Simulation summary

* double perovskite Cs2NaSbCl6 (space group Fm-3m), neutral Cs vacancy, 30-atom cell, from the pure elements: DFT-PBEsol formation energy 4.48 eV
* In$_4$PAsSb$_2$ (space group P-4m2), neutral antisite In on the Sb sublattice (In$_{\mathrm{Sb}}$), 32-atom cell, from the pure elements: SCAN (remark: doubtful: it includes the strain energy of another functional's geometry) formation energy 1.10 eV
* D019 Mg$_3$Y, neutral H interstitial defect (H$_{\mathrm{i}}$), 24-atom cell, Y-rich: DFT-r2SCAN formation energy -0.51 eV
* CoPt4Ni3Si8 (space group Pm), neutral Co-on-Pt antisite (site 4 of 4), 32-atom cell, from the pure elements: vdW-DF2 (remark: doubtful: it includes the strain energy of another functional's geometry) formation energy -0.60 eV
* Ge$_{11}$Si (space group R3), neutral missing Ge atom (v$_{\mathrm{Ge}}$) (site 3 of 7), 48-atom cell, Si-rich: DFT-r2SCAN formation energy 2.99 eV
* YRhAl$_5$ (space group P4/mmm), neutral He interstitial defect (He$_{\mathrm{i}}$), 56-atom cell, from the pure elements: r2SCAN+rVV10+SOC formation energy 1.33 eV
* MgAs$_2$O$_6$ (space group P-31m), neutral As self-interstitial (As$_{\mathrm{i}}$), 27-atom cell, from the pure elements: DFT-PBEsol formation energy 5.44 eV
* Ga$_6$Al$_2$N$_5$As$_3$ (space group P1), neutral antisite Ga on the Al sublattice (Ga$_{\mathrm{Al}}$) (next to 4 N), 32-atom cell, from the pure elements: DFT-r2SCAN formation energy 1.51 eV
* Mg4Sc5Au (space group P4/mmm), neutral Sc vacancy (site 1 of 3), 40-atom cell, from the pure elements: DFT-r2SCAN formation energy 1.66 eV
* Rb$_3$CrH$_6$ (space group Fm-3m), neutral missing Rb atom (v$_{\mathrm{Rb}}$) (12-fold site), 40-atom cell, from the pure elements: DFT (LDA) (remark: doubtful: it includes the strain energy of another functional's geometry) formation energy 2.64 eV
* Sr$_3$Au$_9$Ag$_2$ (space group C2/m), neutral B interstitial defect (B$_{\mathrm{i}}$), 28-atom cell, from the pure elements: MACE-MPA-0 (machine-learned potential) (remark: doubtful) formation energy 1.51 eV
* ordered Hf$_{0.5}$Ti$_{0.5}$W$_7$ (space group Cmmm), neutral missing W atom (v$_{\mathrm{W}}$) (site 5 of 6), 32-atom cell, from the pure elements: DFT-r2SCAN formation energy 4.82 eV
* Hf$_3$VCN$_3$ (space group Amm2), neutral missing vanadium atom (Va$_{\mathrm{V}}$), 32-atom cell, from the pure elements: DFT-r2SCAN formation energy 2.62 eV
* HfCo$_2$ (space group Fd-3m), neutral antisite Co on the Hf sublattice (Co$_{\mathrm{Hf}}$), 24-atom cell, Hf-rich: WC (remark: doubtful: it includes the strain energy of another functional's geometry) formation energy 1.85 eV
* Hf3S2SeTe3 (space group Cm), neutral Te vacancy (site 3 of 3), 27-atom cell, from the pure elements: rVV10 formation energy 2.80 eV
* ordered Cu$_3$In$_{0.5}$Ga$_{0.5}$ (space group P-6m2), neutral missing Cu atom (v$_{\mathrm{Cu}}$) (site 1 of 2), 24-atom cell, from the pure elements: DFT-PBEsol formation energy 0.76 eV
* Bi5SbTe9 (space group P3m1), neutral Bi vacancy (site 1 of 5), 45-atom cell, from the pure elements: HSE06+D3(BJ) (remark: doubtful: it includes the strain energy of another functional's geometry) formation energy 3.73 eV
* Mn3PtN (space group P-4m2), neutral Mn vacancy (site 1 of 2), 40-atom cell, from the pure elements: DFT-PBEsol formation energy 1.35 eV
* Zn$_8$S$_5$Se$_2$Te (space group P3m1), neutral missing Se atom (v$_{\mathrm{Se}}$) (site 1 of 2), 48-atom cell, from the pure elements: DFT-HSE06 (remark: doubtful: it includes the strain energy of another functional's geometry) formation energy 3.64 eV
* HfNbTi$_2$O$_8$ (space group Immm), neutral missing O atom (v$_{\mathrm{O}}$) (next to 1 Nb and 2 Ti), 36-atom cell, from the pure elements: DFT-HSE06 (remark: doubtful: it includes the strain energy of another functional's geometry) formation energy 5.85 eV
* Mg$_4$ZrNb$_3$N$_8$ (space group R-3m), neutral antisite Zr on the Mg sublattice (Zr$_{\mathrm{Mg}}$) (site 1 of 2), 32-atom cell, from the pure elements: DFT-r2SCAN formation energy -1.43 eV
* BaPbI, neutral missing Pb atom (v$_{\mathrm{Pb}}$) in a sheet, 24-atom cell, from the pure elements: SOGGA (remark: doubtful: it includes the strain energy of another functional's geometry) formation energy 1.16 eV
* BaZnBiSb (space group C2/m), neutral missing Sb atom (v$_{\mathrm{Sb}}$), 32-atom cell, from the pure elements: DFT-PBEsol formation energy 2.00 eV
* Ti$_6$VMoC$_4$ (space group R3m), neutral missing Ti atom (Va$_{\mathrm{Ti}}$) (site 1 of 2), 24-atom cell, from the pure elements: PET-OMat-S (machine-learned potential) formation energy 4.25 eV
* HfPt$_3$S$_3$Se$_5$ (space group Cm), neutral missing Pt atom (v$_{\mathrm{Pt}}$) (site 2 of 3), 24-atom cell, from the pure elements: MS0 (remark: doubtful: it includes the strain energy of another functional's geometry) formation energy 3.64 eV
* Ta$_3$TiV$_2$C$_6$ (space group P3m1), neutral antisite Ti on the Ta sublattice (Ti$_{\mathrm{Ta}}$) (site 1 of 3), 48-atom cell, from the pure elements: MS0 (remark: doubtful: it includes the strain energy of another functional's geometry) formation energy -1.12 eV
* BaSrTe2 (space group R-3m), neutral Te vacancy, 28-atom cell, from the pure elements: r2SCAN+rVV10 (remark: doubtful) formation energy 4.63 eV
* MoPd6Al (space group P4/mmm), neutral Al vacancy, 32-atom cell, from the pure elements: OFR2 (remark: doubtful: it includes the strain energy of another functional's geometry) formation energy 2.64 eV
* Hf$_2$ZrTaFe$_8$ (space group P3m1), neutral missing Hf atom (v$_{\mathrm{Hf}}$) (next to 12 Fe, 3 Hf and 1 Ta), 36-atom cell, from the pure elements: PET-OMat-S (machine-learned potential) formation energy 2.82 eV
* SnGe$_7$Se$_7$Te (space group Pmm2), neutral Se self-interstitial (Se$_{\mathrm{i}}$), 32-atom cell, from the pure elements: DFT-r2SCAN formation energy 1.86 eV
* LaCu$_7$O$_{12}$ (space group Im-3), neutral missing O atom (v$_{\mathrm{O}}$), 40-atom cell, from the pure elements: DFT-HSE06 (remark: doubtful: it includes the strain energy of another functional's geometry) formation energy -0.31 eV
* Ga$_2$AlBAs$_4$ (space group Cm), neutral antisite Al on the B sublattice (Al$_{\mathrm{B}}$), 48-atom cell, from the pure elements: DFT-r2SCAN formation energy -1.92 eV